crystal & space group & case & theory & result \\
\hline
C6H7FO3 & P1 & at 4 GPa & HSE06+D3 & longest C bond length in the first coordination shell 1.086 angstrom; relative change in volume ΔV/V$_0$ -14.44 % \\
HfVSe$_3$Te & P3m1 & on the lattice of HfTaSe3Te & vdW-DF2 & magnetization M 0.19 μ_B/atom \\